First-principles data

Crystal; Symmetry; System; Method; Remark; Result
zinc-blende GaAs; F-43m; Cu on Ga's site next to Mg on Ga's site; r2SCAN meta-GGA; -; "binding energy (positive if they attract) (Cu_Ga(0) + Mg_Ga(-1) → Cu_Ga–Mg_Ga(-1)) -0.03 eV; binding energy (positive if they attract) (Cu_Ga(-1) + Mg_Ga(-1) → Cu_Ga–Mg_Ga(-2)) -0.18 eV; binding energy (positive if they attract) (Cu_Ga(-2) + Mg_Ga(-1) → Cu_Ga–Mg_Ga(-3)) -0.57 eV"
rutile tin dioxide; -; Zn substitutional on Sn next to a N substitutional on O (ZnSn–NO); r2SCAN meta-GGA; -; "binding energy (positive if they attract) (N_O(+2) + Zn_Sn(0) → N_O–Zn_Sn(+2)) 4.79 eV; binding energy (positive if they attract) (N_O(0) + Zn_Sn(0) → N_O–Zn_Sn(0)) 1.66 eV; binding energy (positive if they attract) (N_O(0) + Zn_Sn(-2) → N_O–Zn_Sn(-2)) 0.02 eV"
CuAu-I ordered In0.5Ga0.5As; P-4m2, No. 115; In-site vacancy next to a Zn substitutional on Ga (VIn–ZnGa), alloy in an ordered configuration; HSE06 hybrid DFT; "Zn_Ga–v_In(0) can rearrange into a lower defect; the host may rearrange around Zn_Ga–v_In(0); v_In can rearrange into a lower defect"; binding energy (positive if they attract) (Zn_Ga(-1) + v_In(0) + h⁺ → Zn_Ga–v_In(0)) 1.00 eV
beta-Ga2O3; C2/m; Ti on Ga's site next to a vacancy of O; PBE0; -; "binding energy (positive if they attract) (Ti_Ga(+1) + v_O(+2) → Ti_Ga–v_O(+3)) -0.74 eV; binding energy (positive if they attract) (Ti_Ga(+1) + v_O(0) → Ti_Ga–v_O(+1)) -0.38 eV; binding energy (positive if they attract) (Ti_Ga(0) + v_O(0) → Ti_Ga–v_O(0)) -0.18 eV"